Calculated properties

[r2SCAN] La1 Rb2 S1 Sb1 Te3 (space group Pm): mean first-shell distance ⟨R⟩ for the Rb site = 3.598 Å
[r2SCAN] ordered Rb2Na0.5Li0.5BP2 (space group Cm): mean first-shell distance ⟨R⟩ for the Rb site = 3.575 Å